Calculated properties

compound  space group  system  theory  remark  result  experimental value
rhombohedral La2MnNiO6  -  substitutional cobalt impurity at the nickel site (Co_{Ni}), 1 in every 4 substituted  GGA-PBEsol  -  calculated ε(lowest unoccupied) − ε(highest occupied) 0.000 eV  -
Na4FeO3  Cc  -  r²SCAN  -  calculated widest band gap in the vicinity of the Fermi level 0.943 eV; calculated ε(lowest unoccupied) − ε(highest occupied) 0.943 eV  -
La3ScAl4O12  Im-3m  -  r²SCAN  doubtful: the cell and its end members may not have kept one structure  alloy formation enthalpy from the Pm-3m parent compounds LaAlO3 and ScAlO3 13.18 meV atom⁻¹  -
CaScPt2Al  I-4m2  -  rev-vdW-DF2  -  electronic density of states near the Fermi level (within about 0.2 eV) 0.551 states/eV per atom  -
MnRu2As  Fm-3m  substitutional cobalt impurity at the ruthenium site (Co_{Ru}), 1 in every 16 substituted  GGA-PBEsol  -  energy of substitution 0.13 eV  -
polar orthorhombic zirconium(IV) oxide  -  -  HSE06@PBE  -  calculated widest band gap in the vicinity of the Fermi level 5.852 eV; calculated ε(lowest unoccupied) − ε(highest occupied) 5.852 eV  ZrO2 (phase not stated): band gap = 5.8 eV
Co4Ni  I4/m  (110)-oriented surface, 11.6 Å thin film  MEAM (force field)  -  surface energy per unit area 2.10 J m-2  -
BaHfWN4  P2_1/m  -  PET-OMAD-S (machine-learned potential)  -  minimum optical phonon frequency ω_min at the Γ point (imaginary modes negative) -48.85 cm^-1  -
Ga2AlN2P  Imm2  (100)-oriented surface, 5.1 Å thin film  GGA-PBEsol  -  surface energy per unit area 1.24 J m-2  -
CoSn4  I4_1/acd  -  r2SCAN+rVV10  -  mean atomic volume 22.0 Å^3/atom  -
AcOCl (actinium oxychloride)  P4/nmm  -  r²SCAN  -  static dielectric constant 13.2  -
RuPtNi2Al4  P4/mmm  neutral missing nickel atom (v_{Ni}) (site 1 of 2), 32-site supercell, all Δμ = 0 relative to the elemental phases  PET-OMat-S (machine-learned potential)  -  energy of formation 0.76 eV  -
RbNaMg2P2  P4mm  neutral missing rubidium atom (v_{Rb}), 24-atom simulation cell  GGA-PBEsol  doubtful  net magnetic moment of the simulation cell (spin only) 0.407 μ_B; largest on-site spin moment 0.044 μ_B  -
Ta4CN  C2/m  neutral missing tantalum atom (v_{Ta}) (next to 1 C and 2 N), 36-site supercell, all Δμ = 0 relative to the elemental phases  SG4  doubtful: it includes the strain energy of another functional's geometry  energy of formation 3.83 eV  -
FeNi5B6  Amm2  -  r²SCAN  -  electronic density of states near the Fermi level (within about 0.4 eV) 0.304 states/eV per atom; spin polarization near E_F -4.88 %; largest on-site spin moment 1.594 μ_B  -
SrMgTiPt2  I-4m2  -  HSE06  -  electronic density of states near the Fermi level (within about 0.4 eV) 0.613 states/eV per atom  -
Rb2CuCl2Br2  Cmce  (001)-oriented surface, 10.7 Å thin film  GGA-PBEsol  -  total magnetic moment per atom 0.14 μB/atom  -
BaRu2O6  Pbam  (100)-oriented surface, 6.0 Å thin film  r²SCAN  -  work function 4.16 eV  -
MgYRh  Pnma  Zn substituting for Mg, 1 in 8  r²SCAN  -  electronic density of states near the Fermi level (within about 0.4 eV) 0.486 states/eV per atom  -
ScZrRu2  Fm-3m  neutral ruthenium-on-scandium antisite defect (Ru_{Sc}), 32-site supercell, all Δμ = 0 relative to the elemental phases  r²SCAN  -  energy of formation 2.42 eV  -
Bi6MoO12  R-3  substitutional phosphorus impurity at the oxygen site (P_{O}) (next to 2 Bi), 1 in every 24 substituted  r²SCAN  -  net magnetic moment of the simulation cell (spin only) 1 μ_B; largest on-site spin moment 0.481 μ_B  -
MnCoPdAu6  Cm  -  GGA-PBEsol  -  K_0 173 GPa  -
ordered GaSb0.5As0.5  Cmmm  -  GGA-PBEsol  doubtful: two programs disagree under PBEsol  mean atomic volume 27.2 Å^3/atom  -
K2P3  Fddd  neutral K interstitial, 40-atom cell, P-rich  r2SCAN+D3(BJ)  -  energy of formation 2.41 eV  -